Calculated properties

Formula, Symmetry, Functional, Result
Sc₄GaCSb, Cmcm, DFT-r2SCAN, DOS at the Fermi level (SOC included) 0.10 per eV per atom
TlH₂TeBr₈, P1̄, r2SCAN+rVV10, DOS at the Fermi level (SOC included) 0.34 per eV per atom
CaIrIn₂, Cmcm, DFT-r2SCAN, DOS at the Fermi level (SOC included) 0.49 per eV per atom
Rh₂PtZn, C2/m, DFT-r2SCAN, DOS at the Fermi level (SOC included) 0.86 per eV per atom; E_coh (SOC) 4.51 eV/atom
Ba₂AuGa₄Ge₃, P4̄m2, DFT-r2SCAN, DOS at the Fermi level (SOC included) 0.34 per eV per atom
Co₄Ni₁₅Pt, P4/mmm, DFT-r2SCAN, DOS at the Fermi level (SOC included) 1.05 per eV per atom; E_coh (SOC) 4.61 eV/atom
Re₂SbO₆, C2/c, DFT-r2SCAN, DOS at the Fermi level (SOC included) 0.27 per eV per atom
Co₂Ta₁₁Se₈, Pnnm, DFT-r2SCAN, DOS at the Fermi level (SOC included) 0.44 per eV per atom
CuAuGa₂, Imm2, DFT-r2SCAN, DOS at the Fermi level (SOC included) 0.26 per eV per atom
SrRh₂GaSn, P4/nmm, DFT-r2SCAN, DOS at the Fermi level (SOC included) 0.46 per eV per atom
DyAcPdTe3, P21/m, r2SCAN+rVV10, DOS at the Fermi level (SOC included) 0.03 per eV per atom
Sr₃PtGa₃, C2/m, DFT-r2SCAN, DOS at the Fermi level (SOC included) 0.49 per eV per atom